GGA-PBEsol predicts that Ge1 Hf2 In1 (P4/mmm, No. 123) has a formation energy of -0.36 eV/atom.
r²SCAN gives Li1 O3 Ru1 (R-3, No. 148) a formation energy of -1.41 eV/atom.
r²SCAN predicts that Al1 Au3 Ni1 Pd3 (C2/c, No. 15) has a formation energy of -0.29 eV/atom.
r²SCAN predicts that C2 Ga2 Ta1 Zr3 (P-3m1, No. 164) has a formation energy of -0.80 eV/atom.